Simulation summary

With r²SCAN, we obtain for Rh on Ga's site in β-Ga2O3 (space group C2/m) (octahedral Ga site, neutral) a Rh–O distance to the 4 nearest O neighbors of 2.03 Å, a k$_{stretch}$(Rh–O) for the 4 nearest O atoms of 9.7 eV/Å², a d(Rh–O) for the 5th–6th nearest O atoms of 2.07 Å and a Rh–O stretching force constant for the 5th to 6th nearest O atoms of 7.4 eV/Å².